Simulation summary

| Formula | Space group | System | Functional | Work function [eV] |
|---|---|---|---|---|
| Pr3NiTe(1 0 -2) surface | P2_1/m | treated as non-magnetic | r2SCAN+rVV10 | 2.79 |
| V5GaC2 | Immm | (001) surface | DFT (r2SCAN) | 4.50 |
| BiSe(1 1 0) surface | Cmcm | - | r2SCAN+D4 | 4.21 |
| TiFeCo(0 1 3) surface | Imma | - | DFT (r2SCAN) | 4.18 |
| EuNi2As2 | P4/nmm | (111) surface | DFT (r2SCAN) | 4.06 |
| LaHg2Ga3 | Cmcm | (010) surface | DFT (r2SCAN) | 4.21 |
| Lu4ZrN4(2 0 -1) surface | C2/m | - | DFT (r2SCAN) | 3.45 |
| MnCo2B(1 0 1) surface | Pnma | - | DFT (r2SCAN) | 3.97 |
| RbW3Te3(21-30) surface | P6_3/m | - | r2SCAN+rVV10 | 3.37 |
| D022 TaNi3(1 1 0) surface | - | treated as non-magnetic | DFT (r2SCAN) | 4.56 |
| VRe4B3 | I4/mcm | (101) surface | DFT (r2SCAN) | 4.82 |
| Ti2TcAl | Cmcm | (310) surface | DFT (r2SCAN) | 3.50 |